Calculations on a neutral vacant N site (Va_N) in Sm4N2S3 in C2/m, monoclinic (under nitrogen-rich conditions) with DFT-r2SCAN yield a unrelaxed formation energy of 3.95 eV.

Calculations on the (010) surface of Nb5Bi in Cmmm (ending in NbBi over Nb) with DFT-r2SCAN yield a work function of 3.73 eV.

Calculations on antisite Te on the Sb sublattice (Te_Sb) in Sb2TeSe2 in R3m, rhombohedral (3a site, fractional coordinates 0, 0, 0, growth limit where the defect forms most readily) with r2SCAN+rVV10 with HSE06 band edges yield a formation energy with Fermi level at valence band top (charge +1) of 0.23 eV and a formation energy with Fermi level at valence band top (charge 0) of 0.87 eV.

Calculations on Mg on Ga's site in InGa3N4 in P3m1 (site 1b at 1/3 2/3 0.26) with DFT-HSE06 yield a transition level above valence band (0/-1) of 0.13 eV and a transition level below conduction band (0/-1) of 1.73 eV.

Calculations on the Ga self-interstitial (Ga_i) in GaAl3O6 in P-1, triclinic with r2SCAN with HSE06 band edges (remark: further charges may be stable) yield a zero phonon line (hole capture at charge +1) of 3.55 eV, a relaxation energy (hole capture at charge +1) of 1.55 eV, an emission peak if radiative (hole capture at charge +1) of 2.00 eV and an emission width at 300 K (hole capture at charge +1) of 0.85 eV.

Calculations on C at the P position (C_P) in Ca5Al2P6 in Pbam, orthorhombic (4g site at (0.16, 0.81, 0), under growth conditions most favorable to the defect) with r2SCAN with HSE06 band edges (remark: further charges may be stable) yield a formation energy with Fermi level in mid gap of 2.86 eV.

With DFT-r2SCAN, we obtain for the (100) surface of C15 ScAl2 in Fd-3m (ending in Sc over 2 Al) a work function of 3.15 eV.

With DFT-r2SCAN, we obtain for the Mg_Sr + Sr_Mg antisite pair in SrMg2Pt in Cmcm, orthorhombic (charge: 0) an energy to exchange two nearby atoms of 1.46 eV.